First-principles data

* Sr2ZnNAs [P21/m], (010) surface, 4.0 Å film: PET-MAD-S 1.6 (machine-learned potential) surface energy 0.86 J/m²
* ZrTi2V2N5(110) slab [I4/mmm], film thickness 6.4 Å: vdW-DF-cx (remark: doubtful: it includes the strain energy of another functional's geometry) surface energy 1.64 J/m²
* Ta2Cr(001) slab [I4/mmm], film thickness 9.7 Å: r²SCAN+rVV10 surface energy 2.96 J/m²
* Cd4SnSe5 [I4/mmm], (110) surface, 11.4 Å film: PET-OMat-S (machine-learned potential) surface energy 0.17 J/m²
* Mg2Cd3STe4(100) slab [Imm2], film thickness 9.0 Å: PBEsol+D3(BJ) (remark: doubtful: it includes the strain energy of another functional's geometry) surface energy 0.54 J/m²
* L12 Fe3Ga(311) slab [Pm-3m], film thickness 6.5 Å: hybrid DFT (HSE06) (remark: doubtful: it includes the strain energy of another functional's geometry) surface energy 1.93 J/m²
* Pt2NiCu9 [P-3m1], (0001) surface, 6.3 Å film: DFT (LDA) (remark: doubtful: it includes the strain energy of another functional's geometry) surface energy 2.12 J/m²
* Zr4TiC5 [I4/mmm], (110) surface, 6.9 Å film: DFT (r2SCAN) surface energy 1.66 J/m²
* La3PSe2 [C2/m], (010) surface, 19.1 Å film: hybrid DFT (HSE06) (remark: doubtful: it includes the strain energy of another functional's geometry) surface energy 1.23 J/m²
* Ti3In(100) slab [I4/mmm], film thickness 8.0 Å: DFT (r2SCAN) surface energy 1.79 J/m²
* AgIn3(11-20) slab [P-6m2], film thickness 9.7 Å: DFT-PBEsol (remark: doubtful: the cells may differ in a second way, such as a distortion that only some of them made, so their differences needn't come from the stated change) surface energy 0.40 J/m²
* Pd2PtSn2(100) slab [Cmc2_1], film thickness 8.6 Å: DFT (r2SCAN) surface energy 1.23 J/m²